| formula | case | theory | remark | result |
|---|---|---|---|---|
| amorphous Si<sub>3</sub>N<sub>4</sub> with surface densities of 4.3 NH<sub>2</sub> and 4.3 NH per nm² | tetrakis(dimethylamido)titanium adsorbed, 1.16 nm² surface unit cell | r2SCAN+rVV10 | one patch of a glass that a learned potential made; the slab has a lower form | Δμ per cell on adsorption (positive for positive end outward) 0.02 e Å; ZPE correction to E<sub>ads</sub> 0.03 eV; ΔS<sub>ads</sub> (harmonic, 250 °C, 1 bar) -199 J/(mol K) |
| methylated amorphous SiO<sub>2</sub> with 2.8 × 10¹⁴ Si-CH<sub>3</sub>/cm² and 1.4 × 10¹⁴ OH/cm² (SiOCH model) | (tert-butyl)phosphine adsorbed, 1.45 nm² surface unit cell | r2SCAN+rVV10 | one patch of a glass that a learned potential made; the slab may have a lower form | Δμ per cell on adsorption (positive for positive end outward) 0.14 e Å; ZPE correction to E<sub>ads</sub> 0.04 eV; ΔS<sub>ads</sub> (harmonic, 250 °C, 1 bar) -162 J/(mol K) |
| clean (0001) facet of Ru | bis(ethylcyclopentadienyl)ruthenium adsorbed, 1.01 nm² surface unit cell | r2SCAN+rVV10 | crowded by its periodic images; the adsorbed molecule has a nearly broken bond | Δμ per cell on adsorption (positive for positive end outward) 0.98 e Å; work function change upon adsorption -1.78 eV; ZPE correction to E<sub>ads</sub> -0.21 eV; ΔS<sub>ads</sub> (harmonic, 250 °C, 1 bar) -201 J/(mol K) |
| amorphous Ta2O5 with 4.7 OH per nm² | 3-hexyne adsorbed, 1.27 nm² cell | r2SCAN+rVV10 | one patch of a glass that a learned potential made; the slab has a lower form | Δμ per cell on adsorption (positive for positive end outward) -0.02 e Å; ZPE correction to E<sub>ads</sub> 0.04 eV; ΔS<sub>ads</sub> (harmonic, 250 °C, 1 bar) -171 J/(mol K) |
| clean TiN(100) | isopropanol adsorbed, 1.16 nm² surface unit cell | r2SCAN+rVV10 | its electronic state is in doubt | Δμ per cell on adsorption (positive for positive end outward) 0.29 e Å; work function change upon adsorption -0.46 eV; ZPE correction to E<sub>ads</sub> 0.04 eV; ΔS<sub>ads</sub> (harmonic, 250 °C, 1 bar) -163 J/(mol K) |
| clean (110) facet of W | tricarbonyl(2,3-dimethylbutadiene)ruthenium adsorbed, 1.13 nm² surface unit cell | r2SCAN+rVV10 | - | Δμ per cell on adsorption (positive for positive end outward) 0.59 e Å; work function change upon adsorption -0.95 eV; ZPE correction to E<sub>ads</sub> -0.05 eV; ΔS<sub>ads</sub> (harmonic, 250 °C, 1 bar) -264 J/(mol K) |
| hydroxylated monoclinic ZrO2(-111), with 4.5 bridging OH per nm², carrying the product of MoCl5 → MoCl4* + Cl* | H2 adsorbed, 1.33 nm² surface unit cell | r2SCAN+rVV10 | the precursor's own reaction is doubtful; the reference surface relaxed to a lower form | Δμ per cell on adsorption (positive for positive end outward) 0.02 e Å; ZPE correction to E<sub>ads</sub> 0.07 eV; ΔS<sub>ads</sub> (harmonic, 250 °C, 1 bar) -84 J/(mol K) |
| amorphous Al<sub>2</sub>O<sub>3</sub> film surface with an areal OH density of 7.2/nm² | (benzene)(1,3-cyclohexadiene)ruthenium adsorbed, 1.11 nm² surface unit cell | r2SCAN+rVV10 | includes a surface proton's move; one patch of a glass that a learned potential made; the slab has a lower form | Δμ per cell on adsorption (positive for positive end outward) 0.13 e Å; ZPE correction to E<sub>ads</sub> 0.03 eV; ΔS<sub>ads</sub> (harmonic, 250 °C, 1 bar) -184 J/(mol K) |
| Si(100)-(2×1) with H-Si-Si-H surface dimers (one H per dimer atom) | PH3 adsorbed, 1.18 nm² surface unit cell | r2SCAN+rVV10 | - | Δμ per cell on adsorption (positive for positive end outward) 0.09 e Å; ZPE correction to E<sub>ads</sub> 0.04 eV; ΔS<sub>ads</sub> (harmonic, 250 °C, 1 bar) -114 J/(mol K) |
| amorphous HfO<sub>2</sub> film surface with an areal OH density of 6.7/nm² | H2 adsorbed on a full inhibitor layer of ethanol (bound by EtOH + OH* → C2H5O* + H2O; 5.9 per nm²), 1.19 nm² surface unit cell | r2SCAN+rVV10 | one patch of a glass that a learned potential made; the reference surface relaxed to a lower form | Δμ per cell on adsorption (positive for positive end outward) -0.01 e Å; ZPE correction to E<sub>ads</sub> 0.09 eV; ΔS<sub>ads</sub> (harmonic, 250 °C, 1 bar) -97 J/(mol K) |
| clean (111) facet of Cu | CF3COOH adsorbed, 0.88 nm² surface unit cell | r2SCAN+rVV10 | - | Δμ per cell on adsorption (positive for positive end outward) 0.02 e Å; work function change upon adsorption -0.03 eV; ZPE correction to E<sub>ads</sub> -0.01 eV; ΔS<sub>ads</sub> (harmonic, 250 °C, 1 bar) -167 J/(mol K) |
| clean (001) surface of C54-type TiSi<sub>2</sub> | tetrakis(tert-butoxo)hafnium adsorbed, 1.57 nm² surface unit cell | r2SCAN+rVV10 | the slab has a lower form | Δμ per cell on adsorption (positive for positive end outward) 0.62 e Å; work function change upon adsorption -0.75 eV; ZPE correction to E<sub>ads</sub> 0.06 eV; ΔS<sub>ads</sub> (harmonic, 250 °C, 1 bar) -320 J/(mol K) |